According to MACE-MPA-0 (machine-learned potential), tetragonal ordered TaSn₀.₅Ge₀.₅O₄ (I4̄) (remark: doubtful: the cell and its end members may not have kept one structure) has an energy of mixing from Sn3GeO8 and Ta3GeO8 in the I-42m structure of -60.11 meV/atom.